A C atom (in C3H9Si; bonded to 3 H and Si; one of 3 alike) of reacted SiMe3Cl (split into C3H9Si (on Si) and Cl (on Si)) on unpassivated Si(111) surface in the 2×2 adatom–rest-atom structure (adsorbate coverage of 0.65 per nm²) was studied in HSE06 ΔSCF on r2SCAN+rVV10 geometries (remark: its lab check passed, but had no case like this; the real surface's full reconstruction is left out; other products may be lower), where its core-level C 1s binding energy (from the vacuum level of the adsorbate-free surface, calibrated to one measured line) equals 288.63 eV.

The etch step (*Ge)2(*GeH)Ge(SH) + HCl(g) → (*Ge)2GeCl(SH) + *GeH2 (HCl breaking the Ge-Ge dimer bond) on Ge(100)-(2×1), with one SH and one H on each dimer, and every SH on the same side of the row (at a site where one Ge atom starts bonded to S at 2.26, Ge at 2.45, Ge at 2.46, Ge at 2.50 Å, 1.28 nm² cell) was studied in rev-vdW-DF2//r2SCAN+rVV10 (remark: r2SCAN+rVV10 missed its lab check on barriers; a lower path may exist), where its activation barrier (from the adsorbed state) equals 1.27 eV, its transition-state energy (relative to the separated reactants) equals 0.96 eV and its reverse barrier equals 1.25 eV.

The removal of one surface atom as TiCl4(g) on tetragonal SrTiO₃(001) with a SrO top layer, originally bare, after O-to-Cl substitution of 7.4 O per nm² at 2 Cl per replaced O (1.21 nm² slab cell) was studied in HSE06//r2SCAN+rVV10 (remark: not checked against measurements; a rebuilt layer, which a real surface needn't reach; an upper bound), where its removal energy (at the easiest site found, with any ligands taken from the surface) equals 3.98 eV.

Within r2SCAN on HSE06 geometries, an Os_Si center in β-silicon nitride (defect charge +2, total spin 1, approximate point group Cs) (remark: the ground state is unsure) is found to have a net spin on all the N atoms of 0.92 electrons, a net spin on all the Os atoms of 0.99 electrons and a net spin on all the Si atoms of 0.09 electrons.

Within r2SCAN + T-matrix and Boltzmann transport, a Ta_Al center in zincblende aluminum phosphide (defect charge +2, concentration 1e20 cm⁻³, carrier-phonon scattering not included) (remark: this method missed its lab check on dopants that give free carriers; the defect's scattering is probably a little low) is found to have a lattice thermal conductivity at 300 K (with only the defect's force-constant change) of 63.6 W/(m K).

The reaction La-O + H2 → La-H + H-O of one molecule with one La-O bond in La₂Si₂O₇ in non-crystalline form (one representative scissile bond (2.43 Å), attacked La centre bound to 8 O, leaving-group O bound to 1 Si and 2 La at 108° and 157° to the scissile bond) was studied in transition-state theory on r2SCAN+rVV10 (remark: not checked against measurements; a learned potential made the glass; other bonds change too; includes the molecule's move from another atom, where it may react more easily; rough, as the saddle's unstable mode wasn't resolved; the attacked bond doesn't fully break; no tunnelling or back reaction), where its log10 of the prefactor in s⁻¹ (including the zero-point term, 25 °C) equals 12.3, its log10 of the prefactor in s⁻¹ (including the zero-point term, 400 °C) equals 12.1 and its log10 of the prefactor in s⁻¹ (including the zero-point term, 900 °C) equals 11.9.

An In atom (neighbours O at 2.11, 2.19, 2.19, 2.26, 2.29 and 2.35 Å; nearest metal Ga at 3.12 Å; 4.2 Å from the defect) at an O vacancy with one H 3.7 Å away (charge 0; as H on metal; the missing O was bonded to 1 In and 2 Ga; the metals nearest to the vacant site are In at 1.7 Å, Ga at 1.8 Å, In at 2.7 Å, Ga at 2.8 Å and Ga at 3.2 Å) in non-crystalline In–Ga–Zn oxide with [In]:[Ga]:[Zn] = 1:2:1 was studied in LAK on r2SCAN geometries (remark: not checked against measurements; a learned potential made the glass; it may ionize in a larger cell; the isotropic part lacks core polarization; this form is never the stable one in HSE06), where its isotropic ¹¹⁵In hyperfine coupling equals 133 MHz, its principal ¹¹⁵In hyperfine value (smallest in size) equals 130 MHz, its principal ¹¹⁵In hyperfine value (middle in size) equals 130 MHz and its principal ¹¹⁵In hyperfine value (largest in size) equals 138 MHz.

outward diffusion of N at the Si-terminated C49-TiSi2(021) surface (axes a < c < b, 1.2 N atoms/nm², from its most stable site 2.37 to 4.73 Å deep to that up to 2.37 Å deep) was studied in RPBE + harmonic transition-state theory on rescaled rev-vdW-DF2 geometries and vibrations (remark: not checked against measurements; the real surface would probably be partly covered by its own adatoms), where its log10 of the rate constant in s⁻¹ (200 °C) equals 2.1, its log10 of the rate constant in s⁻¹ (300 °C) equals 4.0 and its log10 of the rate constant in s⁻¹ (400 °C) equals 5.4.

Within r2SCAN + transition-state theory with a kT/h prefactor, a Si dangling bond (backed by three C) near the interface of nitrided SiO2 on the polar faces of 4H-SiC (0.7 Å into the 4H-SiC from interface 1, the Si face, (0001), of 4H-SiC against nitrided SiO2, total charge 0, reaction: Si-H + HCl → Si-Cl + H2) (remark: one path at one site in one model; not checked against measurements) is found to have a log10 of the zero-point-corrected forward rate per second (at 125 °C) of 0.2 and a log10 of the zero-point-corrected forward rate per second (at 400 °C) of 5.6.

Within r2SCAN+rVV10, a free-standing (100) film of 8 cation layers cut from tetragonal (P42/nmc) Hf0.5Zr0.5O2 (indexed on a 3.6 × 3.6 × 5.2 Å cell, Hf and Zr in alternate planes, with 1 × (O added as a peroxide) on each face per 37 Å² cell) (remark: not checked against measurements; it may have no barrier to the lower form; only metastable; the k-mesh can miss a band edge) is found to have an ionisation energy (face with the higher vacuum level) of 6.30 eV, an ionisation energy (face with the lower vacuum level) of 6.27 eV, an electron affinity (face with the higher vacuum level) of 2.57 eV, an electron affinity (face with the lower vacuum level) of 2.54 eV and a theoretical band gap (counting any surface states) of 3.73 eV.

an interstitial O impurity in the subsurface of Rh(211) (stepped) (adsorbate density 5.6 O nm⁻² (4/cell), lowest-energy subsurface position of the weakest-bound atom for depths down to 2.15 Å, remaining adsorbates on the surface) was studied in rev-vdW-DF2 (remark: this method missed its lab check on pure metals), where its energy relative to O on the surface equals 1.99 eV.

Ga_As near the HfO₂/GaAs(110) interface (7.3 Å deep in GaAs, measured from interface 1 (upper (110) face of GaAs against HfO₂), 4 Ga neighbours) was studied in HISS (remark: one site in one model; one charge is only metastable; the same calculation in HSE06 missed its lab check), where its transition level above valence band of GaAs (+2/+1) equals -0.19 eV.

Within r2SCAN ΔSCF, the nearest metal to an H on metal at an O vacancy holding two H (charge +2) in amorphous In-Ga-Zn oxide (In:Ga:Zn = 1:3:6) (remark: not checked against measurements; a learned potential made the glass; without the cell's charged background, about 0.2 eV higher per unit of positive charge; some sites aren't minima in HSE06; some sites include a lasting rearrangement of the glass) is found to have a core-level Ga 2p binding-energy shift (relative to its element's mean in the defect-free film, mean over 6 sites where that is Ga) of 0.40 eV, a core-level Ga 2p binding-energy shift (relative to its element's mean in the defect-free film, lowest of 6 sites where that is Ga) of 0.13 eV and a core-level Ga 2p binding-energy shift (relative to its element's mean in the defect-free film, highest of 6 sites where that is Ga) of 0.67 eV.

the gas-phase protolysis TaH2(CH3O)Cp2 + CH3OH → TaH(CH3O)2Cp2 + H2 was studied in transition-state theory with Eckart tunneling on PBE0-D3(BJ)//ωB97X-D3(BJ) (remark: the same calculation in ωB97M-V missed its lab check on rates; part of the path wasn't followed, so the barrier may be higher), where its log10 of the rate constant in cm³ molecule⁻¹ s⁻¹ (100 °C, high-pressure limit) equals -26.3, its log10 of the rate constant in cm³ molecule⁻¹ s⁻¹ (200 °C, high-pressure limit) equals -23.8, its log10 of the rate constant in cm³ molecule⁻¹ s⁻¹ (300 °C, high-pressure limit) equals -22.1 and its log10 of the rate constant in cm³ molecule⁻¹ s⁻¹ (400 °C, high-pressure limit) equals -20.9.

the exchange reaction SiH₃OCH₃(g) + BH₃(g) → SiH₄(g) + BH₂OCH₃(g) was studied in ωB97X-D3(BJ), where its Si-H distance (new bond in the first product) equals 1.48 Å, its Si-H Mayer bond order (new bond in the first product) equals 0.96, its Hirshfeld charge on the Si in the first product equals 0.29 e, its B-O distance (new bond in the second product) equals 1.34 Å, its B-O Mayer bond order (new bond in the second product) equals 1.38 and its Hirshfeld charge on the B in the second product equals 0.19 e.

Within rev-vdW-DF2 on r2SCAN+rVV10 geometries, lone rhenium adatom on suspended monolayer 1H-MoTe₂ with a molybdenum monovacancy (remark: the same calculation in r2SCAN+rVV10 missed its lab check) is found to have a binding energy (at its deepest site, against the free atom, positive if bound) of 10.34 eV, an energy relative to the free atom (at the transition state for passing through) of -4.42 eV, an energy relative to an adatom on the pristine sheet (at its deepest site) of -8.81 eV and an energy relative to an adatom on the pristine sheet (at the transition state for passing through) of -2.89 eV.

Within r²SCAN, As_Si near the Si₄O₅N₂/Si(001) interface (1.6 Å into the amorphous Si4O5N2 from interface 2, at a site bonded to 1 N + 3 O, Fermi level at the VBM of Si, against grey As and Si) (remark: one site in one model; includes a wider rearrangement of the stack; not converged with the cell's size; not checked against measurements) is found to have a formation energy (charge +1) of 4.40 eV.

Within HSE06, a Ge dangling bond with two Ge back bonds and one O back bond near the Ge(001)/GeO₂ interface after H addition (Ge side of interface 1, d = 0.8 Å) (remark: one site in one model; a lower structure may be missing; not checked against measurements) is found to have a binding energy (positive if bound) relative to a free H atom (charge 0 before and after) of 2.95 eV, a binding energy (positive if bound) relative to a free H atom (Fermi level at the VBM of Ge) of 2.95 eV, a binding energy (positive if bound) relative to a free H atom (Fermi level at mid-gap of Ge) of 2.87 eV and a binding energy (positive if bound) relative to a free H atom (Fermi level at the CBM of Ge) of 2.53 eV.

An In atom (bonded to 6 O; 3.96 Å from the defect) at an O vacancy (charge +2; the missing O was bonded to 4 In; nearest metals In at 2.4 Å, In at 2.5 Å, In at 2.5 Å, In at 2.7 Å and Zn at 3.5 Å) in amorphous InZnO_x (In/Zn = 2/1) was studied in HSE06 on r2SCAN geometries (remark: such values missed their lab check, which had only other elements; a learned potential made the glass), where its quadrupole coupling C_Q of ¹¹⁵In equals 99 MHz.

Within HSE06, interstitial carbon close to the interface of Al₂O₃ with the (0001) face of 4H-SiC (5.4 Å inside 4H-SiC at interface 2 with Al₂O₃ (C face, (0001̄)), bonds to 1 C plus 2 Si in the +2 charge state and to 4 Si in the -2 charge state) (remark: one site in one model; the defect moves or rebonds away from this site; its depth differs with its charge; this method missed its lab check; includes rebonding) is found to have a vertical level above valence band of 4H-SiC (charge -1 to -2) of 3.36 eV, a relaxation energy after the vertical transition (charge -1 to -2) of 0.71 eV, a vertical level above valence band of 4H-SiC (charge -2 to -1) of 2.07 eV, a relaxation energy after the vertical transition (charge -2 to -1) of 0.58 eV and a mass-weighted displacement ΔQ between the charge states (-1/-2) of 7.1 amu^½ Å.

gaseous HfH2F (name: fluorodihydridohafnium) was studied in binary-encounter-Bethe (BEB) theory on G0W0 levels//ωB97X-D3(BJ) (remark: not checked against measurements; a structure keeps a stray imaginary mode), where its total electron-impact ionization cross section at 8 eV equals 0.0240 Å², its total electron-impact ionization cross section at 10 eV equals 0.296 Å², its total electron-impact ionization cross section at 12 eV equals 0.770 Å², its total electron-impact ionization cross section at 15 eV equals 1.86 Å², its total electron-impact ionization cross section at 20 eV equals 3.55 Å² and its total electron-impact ionization cross section at 30 eV equals 5.51 Å².

Interstitial Cl diffusion in ditungsten carbide (space group P3̄1m, #162) was studied in RPBE on rescaled r2SCAN geometries (remark: not checked against measurements; the barrier for three-dimensional diffusion is at rougher settings; reaching this path from the most stable site may cost more), where its migration barrier for diffusion in three dimensions (without zero-point energy) equals 2.12 eV and its migration barrier for diffusion in three dimensions (with zero-point energy from r2SCAN) equals 2.11 eV.

Within r2SCAN+rVV10, cation–anion codoped Pca2₁ Hf₀.₅Zr₀.₅O₂ (La on 3.12% of cation sites, F on 1.56% of anion sites) (unstressed, one Zr₁₆Hf₁₅LaO₆₃F SQS, uniform polarization inversion, polar → tetragonal → reversed polar) (remark: not checked against measurements) is found to have a switching barrier of 57.2 meV per formula unit, an energy of the reversed state relative to the start, with the dopants left in place of 2.9 meV per formula unit and a spontaneous polarization (half the charge switched along c) of 51.4 μC/cm².

the isolated In adatom on Zn(0001) at an A step (square microfacet) was studied in RPBE (remark: the same calculation in r2SCAN+rVV10 missed its lab check on metal adatoms), where its adsorption energy at the step's foot, from the free atom (negative if bound) equals -1.971 eV.

A C atom (in C5H16NSi, which has no bond to the surface; bonded to 3 H and Si; C-Si 1.87 Å) of reacted SiMe3(NMe2) (turned into C5H16NSi (with H from the slab, with no bond to the surface)) on GaN(0001), with OH on three in four of the top Ga atoms and H2O on the rest (coverage 0.95 per nm²) was studied in r2SCAN+rVV10 (remark: the slab has an unscreened polarization field; the surface is metastable, as it has a lower form; other products may be lower), where its bond length C-H equals 1.09 Å and its height above the adsorbate-free surface's top heavy atom equals 5.1 Å.

The removal of one surface atom as Ag(g) on initially bare Ag(111), after adsorbing 13.9 S per nm² (0.86 nm² cell) was studied in RPBE//r2SCAN+rVV10 (remark: not checked against measurements; a rebuilt layer, which a real surface needn't reach; an upper bound), where its removal energy (at the easiest site found, with any ligands taken from the surface) equals 1.99 eV.

Within r2SCAN molecular dynamics, the recoil ejection of MgF2 from the surface of (100) surface of MgO, initially bare, where 0.7 O per nm² are each replaced by 2 F (E_kick = 11.7 eV away from the surface along its normal, on MgF₂ as a whole incl. bridging ligands, single run, 4 Mg-O and 5 F-Mg anchoring bonds, Mg 1.41 Å below the topmost atom, 1.41 nm² cell, 0 K) is found to have a kinetic energy of the MgF2 along the normal (at 110.67 fs) of 0.62 eV.

Within PBEsol ΔSCF on r2SCAN+rVV10 geometries, a surface Ni atom (bonded to 9 Ni, and to Cl and Mo of the adsorbate; 0.1 Å above the adsorbate-free surface's top heavy atom; one of 2 alike) beside the adsorbed product of the step MoCl5 → MoCl4* + Cl* on pristine Ni(111) (adsorbate coverage of 1.20 per nm²) (remark: its lab check passed, but had no case like this; its calibration, in a metal, may not carry over; the product may have lower forms; about the mean of a spin-split line) is found to have a core-level Ni 2p3/2 binding energy (from the Fermi level, calibrated to one measured line) of 851.98 eV.

Within rev-vdW-DF2, the reaction Mo(CH2CHCH2)Cp(CO)2* → Mo(CH2CHCH2)Cp(CO)* + CO* on Mo(110) precovered with 9.1 NH per nm² (slab cell with a surface area of 1.75 nm²) (remark: the layer has a lower arrangement that the search missed) is found to have a Mo-C distance in the transition state (breaking bond) of 2.85 Å, a magnitude of the transition state's imaginary frequency (rigid slab) of 146 cm-1, a net Bader charge on the adsorbate in the transition state of -2.49 e and a zero-point correction to the forward barrier of -0.03 eV.

Within r2SCAN ΔSCF on r2SCAN+rVV10 geometries, a C atom (in C11H24N3Zr; bonded to 3 H and N; one of 6 alike) of reacted ZrCp(NMe2)3 (turned into C11H24N3Zr (with H from the slab, on O)) on α-cristobalite SiO2(101) with 4.9 single silanols per nm² (coverage 0.61 per nm²) (remark: not checked against measurements; other products may be lower) is found to have a core-level C 1s binding-energy shift (relative to C bonded to 3 H and N in gaseous ZrCp(NMe2)3) of 0.29 eV and an initial-state part of the C 1s shift (relative to C bonded to 3 H and N in gaseous ZrCp(NMe2)3) of 0.90 eV.

dissociation of adsorbed ZrI₂ into ZrI* and I* on Al-terminated ZrAl₃(110) (D0₂₃ structure) was studied in harmonic transition-state theory on r2SCAN+rVV10//rev-vdW-DF2 (remark: the same calculation in rev-vdW-DF2 missed its lab check on barriers), where its log10 of the forward rate constant in s⁻¹ (200 °C) equals 4.6, its log10 of the forward rate constant in s⁻¹ (300 °C) equals 5.9, its log10 of the forward rate constant in s⁻¹ (400 °C) equals 6.8 and its log10 of the backward rate constant in s⁻¹ (300 °C, per site at unit coverages) equals 7.2.

The recoil ejection of MoO from the surface of MoS₂ monolayer with S partially exchanged for O (8.6 × 10¹⁴ cm⁻²) (outward-normal kick to the whole MoO group incl. shared ligands, 3 Mo-S, 2 Mo-O and 2 O-Mo bonds to the surface, Mo 1.63 Å below the highest atom, 1.40 nm² cell, 0 K) was studied in r²SCAN, where its mean Bader charge of the Mo bonded to it (before the kick) equals 1.37 e, its mean Bader charge of the O bonded to it (before the kick) equals -0.95 e and its mean Bader charge of the S bonded to it (before the kick) equals -0.53 e.